Computed values

crystal	space group	functional	remark	formation energy [eV/atom]	experimental value
monoclinic tungsten hafnium tantalum carbide (W$_3$Hf$_2$Ta$_3$C$_8$)	P2/m	MACE-MPA-0 (machine-learned potential)	-	-0.48	-
WTiSn2Te8	C2/m	r2SCAN-L	doubtful: it includes the strain energy of another functional's geometry	-0.23	-
tetragonal Ti$_3$Cr$_2$C$_2$N$_3$	I4mm	DFT-r2SCAN	-	-1.15	-
orthorhombic La-Ir-Sn compound LaIrSn$_2$	Cmcm	optB88-vdW	doubtful: it includes the strain energy of another functional's geometry	-0.60	-
trigonal Ti$_2$MoS$_4$Se$_2$	P3m1	DFT-HSE06	doubtful: it includes the strain energy of another functional's geometry	-1.09	-
tetragonal hafnium manganese antimonide (HfMnSb)	P4/nmm	DFT (LDA)	doubtful: it includes the strain energy of another functional's geometry	-0.33	-
VPO5	C2/c	LAK	-	-2.44	VPO5 (phase not stated): formation enthalpy -1658.5 kJ/mol (298 K)
TaTi2	Fd-3m	DFT-r2SCAN	doubtful: it includes the strain energy of another functional's geometry	0.20	-
trigonal NbW$_2$S$_3$Se$_3$	P3m1	DFT-r2SCAN	doubtful: it includes the strain energy of another functional's geometry	-0.82	-
rhombohedral Pb$_4$SiGe$_3$	R3m	DFT-r2SCAN	-	0.31	-
trigonal La-Co-Sn compound La$_9$Co$_2$Sn$_3$	P$\bar{3}$m1	BLYP	doubtful: it includes the strain energy of another functional's geometry	-0.39	-
C6H8As2O4S	P21/m	rVV10	-	-0.26	-
cubic Sc-Pt-Al compound ScPt$_2$Al	Fm$\bar{3}$m	DFT-r2SCAN	-	-1.19	-
rhombohedral Co-Ni-Pt compound Co$_2$NiPt$_2$	R3m	AM05	doubtful: it includes the strain energy of another functional's geometry	0.12	-
monoclinic PtTa$_2$S$_4$Se$_2$	C2/m	rev-vdW-DF2	-	-0.90	-
PbH4O2Br2	C2/m	DFT-PBEsol	-	-1.05	-
orthorhombic calcium iron oxide (Ca$_2$FeO$_3$)	Immm	vdW-DF2	doubtful: it includes the strain energy of another functional's geometry	-2.66	-
La2OsIrSi4	Amm2, No. 38	AM05	doubtful: it includes the strain energy of another functional's geometry	-0.87	-
monoclinic magnesium zinc molybdenum oxide (MgZnMo$_2$O$_8$)	P2	DFT-r2SCAN	-	-2.28	-
rhombohedral RbPbBr$_3$ (rubidium lead tribromide)	R$\bar{3}$c	mBEEF	-	-1.50	-
LuYO4	Cm	MACE-MPA-0 (machine-learned potential)	-	-3.16	-
orthorhombic Fe-Co-Pd-Ni compound Fe$_2$Co$_3$PdNi$_2$	Cmmm	DFT-PBEsol	-	0.00	-
tetragonal barium palladium ruthenium germanide (BaPdRuGe$_2$)	I$\bar{4}$m2	MACE-MPA-0 (machine-learned potential)	-	-0.56	-
orthorhombic AgAlSTe	I2$_1$2$_1$2$_1$	PET-OMat-S (machine-learned potential)	-	-0.53	-
tetragonal In$_2$AsSb$_2$P$_5$	I$\bar{4}$m2	DFT-PBEsol	-	0.19	-
Sr3Li2Zn2Sb4	P-3m1	MACE-MPA-0 (machine-learned potential)	-	-0.73	-
orthorhombic manganese antimonide (MnSb$_4$)	Fmmm	DFT-PBEsol	-	0.12	-
tetragonal Cu$_2$CaSiTe$_4$	I$\bar{4}$2m	SCAN+rVV10	-	-0.40	-
orthorhombic H$_4$Hg$_2$N$_2$BrCl	Pmm2	MACE-MPA-0+D3(BJ) (machine-learned potential)	-	-0.48	-
tetragonal strontium platinum silver antimonide (Sr$_2$Pt$_4$AgSb$_3$)	P$\bar{4}$m2	PET-MAD-S 1.6 (machine-learned potential)	-	-0.78	-
monoclinic Cu-Ag compound Cu$_8$Ag$_3$	C2/m	DFT-r2SCAN	-	0.10	-
Nb7Pt	I4/mmm	PET-OMat-S (machine-learned potential)	-	-0.19	-